Simulation summary

[SOGGA] cubic MnCo2Ge in Fm-3m, #225, substitutional rhenium on the manganese site, 1 of 8 replaced (remark: doubtful: the average over energy may be far from the value at the Fermi level itself, and can even change the other way): spin polarization around the Fermi energy = 47.69 %
[DFT (r2SCAN)] MnCo2Si in P4/mmm (remark: doubtful: the average over energy may be far from the value at the Fermi level itself, and can even change the other way): spin polarization around the Fermi energy = 88.53 %
[HSE12s] tetragonal Co2CuAl3(101) in P4/mmm, #123, 5.4 Å thick film: spin polarization around the Fermi energy = 18.79 %, largest atomic spin magnetic moment = 1.893 μ_B
[DFT (r2SCAN)] tetragonal FeIn2O4 in I4_1/amd, #141, neutral antisite iron on the indium sublattice, 28 atoms/cell: spin polarization around the Fermi energy = -94.46 %, total spin magnetic moment of the cell = 21.14 μ_B, largest atomic spin magnetic moment = 3.741 μ_B
[DFT (r2SCAN)] Sc2MnGe2 in P4/mbm, (100) surface, 6.5 Å film (remark: not the ground state; doubtful): spin polarization around the Fermi energy = -10.57 %
[DFT (r2SCAN)] MnAuAg in I4mm, (110) surface, 11.7 Å film (remark: doubtful): spin polarization around the Fermi energy = -22.76 %
[DFT (r2SCAN)] CoCu2Al4 in R-3m, (11-20) surface, 4.1 Å film: spin polarization around the Fermi energy = 3.45 %, largest atomic spin magnetic moment = 1.790 μ_B
[WC] tetragonal VGa3(100) in I4/mmm, #139, 3.7 Å thick film (remark: doubtful): spin polarization around the Fermi energy = 3.50 %